Computed values

Calculations on trigonal Cu<sub>3</sub>Hf<sub>2</sub>In<sub>2</sub>Ni in P3m1, trigonal with r2SCAN meta-GGA yield a heat of formation of -0.3 eV atom⁻¹.
Calculations on Sc12MoC7 in R-3 with r2SCAN meta-GGA yield a heat of formation of -0.5 eV atom⁻¹.
Calculations on Na2BaPuCl8 in P2/m with r2SCAN+U yield a heat of formation of -2.2 eV atom⁻¹.
With r2SCAN+rVV10, we obtain for monoclinic S<sub>4</sub>SrTlV in P2<sub>1</sub>/m, monoclinic a heat of formation of -1.3 eV atom⁻¹.
With r2SCAN meta-GGA, we obtain for Ca2Pt4Zn3Al in P-4m2 a heat of formation of -0.8 eV atom⁻¹.
Calculations on Sc6CoGa5 in Cmmm with r2SCAN meta-GGA yield a heat of formation of -0.6 eV atom⁻¹.
Calculations on HfFePdAl in F-43m with r2SCAN meta-GGA yield a heat of formation of -0.5 eV atom⁻¹.
With r2SCAN meta-GGA, we obtain for Pd2PtGa in P4/mmm a heat of formation of -0.5 eV atom⁻¹.
With r2SCAN+rVV10, we obtain for triclinic Cl<sub>4</sub>LiPd in P-1, triclinic a heat of formation of -1.1 eV atom⁻¹.
Calculations on monoclinic Br<sub>2</sub>CdO<sub>2</sub>Sn<sub>2</sub> in C2/m, monoclinic with r2SCAN+rVV10 yield a heat of formation of -1.2 eV atom⁻¹.
Calculations on monoclinic AlCu<sub>6</sub>Ga<sub>2</sub> in C2/m, monoclinic with r2SCAN meta-GGA yield a heat of formation of -0.1 eV atom⁻¹.
With r2SCAN meta-GGA, we obtain for pyrite-type cobalt ditelluride a heat of formation of -0.1 eV atom⁻¹. Experiment gives CoTe2 (Pnnm) a formation enthalpy of -19.5 kcal/mol (measured at 603-723 K, corrected to 298 K with estimated heat capacity change, emf cell).
With r2SCAN meta-GGA, we obtain for U3Co3Sb4 in I-43d a heat of formation of -0.5 eV atom⁻¹.
Calculations on TiCrCo in Imma with r2SCAN meta-GGA yield a heat of formation of -0.1 eV atom⁻¹.
Calculations on Sc5Re24 in I-43m with r2SCAN meta-GGA yield a heat of formation of -0.3 eV atom⁻¹.
Calculations on Na3Er3TeS8 in R-3m with r2SCAN meta-GGA yield a heat of formation of -1.7 eV atom⁻¹.
Calculations on cubic Ba<sub>2</sub>CdO<sub>6</sub>Po in Fm-3m, cubic with r2SCAN meta-GGA yield a heat of formation of -1.9 eV atom⁻¹.
With r2SCAN meta-GGA, we obtain for tetragonal AgO<sub>4</sub>Ru in I-4, tetragonal a heat of formation of -0.6 eV atom⁻¹.
Calculations on monoclinic AlCu<sub>2</sub>S<sub>3</sub> in Cc, monoclinic with r2SCAN meta-GGA yield a heat of formation of -0.7 eV atom⁻¹.
Calculations on monoclinic Co<sub>3</sub>F<sub>5</sub>O in Pm, monoclinic with r2SCAN+U yield a heat of formation of -2.1 eV atom⁻¹.
With r2SCAN+rVV10, we obtain for rhombohedral Cs<sub>4</sub>NpSc<sub>3</sub>Se<sub>8</sub> in R-3m, rhombohedral a heat of formation of -1.8 eV atom⁻¹.
With r2SCAN meta-GGA, we obtain for orthorhombic CaGa<sub>7</sub>Ni<sub>5</sub> in Imm2, orthorhombic a heat of formation of -0.4 eV atom⁻¹.
Calculations on rhombohedral N<sub>8</sub>Na<sub>4</sub>Np<sub>3</sub>Ta in R-3m, rhombohedral with r2SCAN meta-GGA yield a heat of formation of -1.1 eV atom⁻¹.
With r2SCAN+rVV10, we obtain for Rb6OBr4 in R-3c a heat of formation of -1.8 eV atom⁻¹.